AcTe2 in P21/c
functional: r2SCAN+rVV10
magnetization M: 0.00 μB/atom

NdNaS2 in R-3m
functional: DFT (r2SCAN)
remark: 4f moments left out
magnetization M: 0.00 μB/atom

Au8Pt7Ba3 in P-62m
functional: DFT (r2SCAN)
magnetization M: 0.00 μB/atom

PdLiF6 in R-3
functional: r2SCAN+rVV10
magnetization M: 0.12 μB/atom

HfLi2O3 in C2/c
functional: DFT (r2SCAN)
magnetization M: 0.00 μB/atom

CsTiTa2S6 in P63/mcm
functional: DFT (r2SCAN)
magnetization M: 0.00 μB/atom

GaLa2N2 in P21/m
functional: DFT (r2SCAN)
magnetization M: 0.00 μB/atom

A15 W3Si
functional: DFT (r2SCAN)
magnetization M: 0.00 μB/atom